Simulation summary

Crystal; Space group; Functional; Remark; Onset of direct absorption at 1 per μm [eV]; Theoretical onset above band gap [eV]; Onset of direct absorption at 10 per μm [eV]; Direct absorption at 589 nm [per μm]; Efficiency of an ideal solar cell 0.5 μm thick by direct absorption [%]
LiGaI3; P21/m; r2SCAN+rVV10 shifted to the HSE06 gap; -; 3.31; 0.06; 3.47; 0.00; 2.1
Bi₂Cs₄O₅; Cm, monoclinic; r2SCAN+rVV10 shifted to the HSE06 gap; -; 3.95; 0.02; 4.11; 0.00; 0.0
O₅Te₂; P2₁, monoclinic; r2SCAN shifted to the HSE06 gap; -; 3.36; 0.19; 3.90; 0.00; 1.8
O₆Pd₃PtRb₂; R3̄m, rhombohedral; r2SCAN shifted to the HSE06 gap; -; 2.96; 0.26; 3.78; 0.00; 4.3
AgF₆Ti; P1̄, triclinic; r2SCAN shifted to the HSE06 gap; -; 3.01; 0.06; 3.35; 0.00; 3.3
RaHf(PO4)2; C2/m; r2SCAN shifted to the HSE06 gap; -; 6.88; 0.15; 7.35; 0.00; 0.0
GeO₂; Fddd, orthorhombic; r2SCAN shifted to the HSE06 gap; -; 6.01; 0.66; 6.41; 0.00; 0.0
C₁₆H₁₇BrN₂O₄; P1̄, triclinic; r2SCAN+rVV10 shifted to the HSE06 gap; -; 3.35; 0.04; 3.41; 0.00; 1.7
Li₂C₂N₈·2H₂O; P1̄, triclinic; r2SCAN+rVV10 shifted to the HSE06 gap; -; 5.77; 0.22; 5.77; 0.00; 0.0
Sc2O3; R-3; r2SCAN shifted to the HSE06 gap; -; 5.98; 0.06; 6.25; 0.00; 0.0
LiGaSiF6; P312; r2SCAN shifted to the HSE06 gap; -; 6.08; 0.21; 6.09; 0.00; 0.0
Cl₈H₂TaTl; P1̄, triclinic; r2SCAN+rVV10 shifted to the HSE06 gap; -; 3.56; 0.00; 3.64; 0.00; 1.0
SeOCl2; P21/c; r2SCAN+rVV10 shifted to the HSE06 gap; -; 4.39; 0.05; 4.54; 0.00; 0.0
ordered K₀.₆Na₀.₄I₀.₆Br₀.₄; I4/mmm, tetragonal; r2SCAN+rVV10 shifted to the HSE06 gap; -; 4.52; 0.05; 5.81; 0.00; 0.0
BaFeH₈Mg₂; P3̄m1, trigonal; r2SCAN shifted to the HSE06 gap; -; 3.98; 0.47; 5.53; 0.00; 0.2
DyCdInCl6; P-31c; r2SCAN+rVV10 shifted to the HSE06 gap; 4f levels left out; 3.96; 0.19; 4.76; 0.00; 0.2